Q: What does rev-vdW-DF2 give for ScB₅N₆ (P3m1, trigonal) (remark: doubtful: it includes the strain energy of another functional's geometry)?
A: The formation energy is -0.8 eV/atom.

Q: What does SevenNet-0 (machine-learned potential) give for the Co-Ni-Cu compound CoNiCu (P3m1, trigonal)?
A: The formation energy is 0.1 eV/atom.

Task: estimate the r²SCAN+rVV10 result for manganese niobium iodide (MnNbI₆) (P3̄1m, trigonal) (remark: doubtful: it includes the strain energy of another functional's geometry).
Answer: formation energy -0.9 eV/atom

Q: What does r²SCAN+rVV10 give for the Co-Ni-Cu compound Co₂NiCu (I4/mmm, tetragonal) (remark: doubtful: it includes the strain energy of another functional's geometry)?
A: The formation energy is 0.1 eV/atom.